Computed values

r2SCAN gives Fe9Al2B9 in Cmcm a formation enthalpy of -0.3 eV/atom.
harmonic phonons (r2SCAN, with PBEsol+U's Born charges) gives Ba6SrCuSn8O24 in Amm2 (element: Cu) a square root of the one-axis MSD of copper atoms at 0 K calculated with the r²SCAN functional of 0.0401 angstrom and a square root of the one-axis MSD of copper atoms at 298 K calculated with the r²SCAN functional of 0.074 angstrom.
r2SCAN gives Ta3C2As2 in P-3m1 a formation enthalpy of -0.4 eV/atom.
r2SCAN predicts that RaNb2O3 in I4/mmm has a net magnetic moment μ of 0.0 μ_B/atom.